| compound | symmetry | case | theory | remark | result |
|---|---|---|---|---|---|
| Ti4InN2S | P-6m2, #187 | Tl on the In site, 1 out of 4 | optB86b-vdW | doubtful: it includes the strain energy of another functional's geometry | substitution energy 0.4 eV |
| Au3Sn4 | C2/m | (100) surface, 7.5 Å film | HSE06 | - | work function 4.4 eV |
| Ti2NbAl9 | I4/mmm, #139 | neutral Ti vacancy, supercell size: 48 atoms | PBEsol | - | density of states within about 0.4 eV of the Fermi level 0.359 states/eV per atom |
| SrLaRu2Ge2 | P4mm, #99 | Ga on the Ge site (site 1 of 2), 1 out of 8 | r²SCAN | - | density of states within about 0.4 eV of the Fermi level 0.591 states/eV per atom |